Computed values

rhombohedral aluminium carbide (R-3m) (+3.6% (11-20) biaxial strain, out-of-plane dimension fixed) was studied in r2SCAN meta-GGA, where its hole mass (harmonic mean over directions) equals 0.637 m_e.

Within DFT (PBE), rhombohedral GaScAl2O6 (R3) (biaxially strained by +1.6% in the (11-20) plane) (remark: doubtful) is found to have a hole mass (harmonic mean over directions) of 1.701 m_e.

monoclinic ordered ZnSn0.5Ge0.5O3 (C2/m) (-1% [001] uniaxial strain) was studied in r2SCAN meta-GGA (remark: doubtful), where its hole mass (harmonic mean over directions) equals 1.449 m_e.

trigonal CsAg3O2 (P-3m1) was studied in GLLB-SC, where its hole mass (harmonic mean over directions) equals 0.984 m_e.